Simulation summary

Q: What does r2SCAN+rVV10 give for CrBaS2 (space group P4/nmm)?
A: The largest atomic spin magnetic moment is 3.227 μ_B.

Q: What does HSE06 give for Sn3VS8 (space group R-3m)?
A: The largest atomic spin magnetic moment is 1.243 μ_B.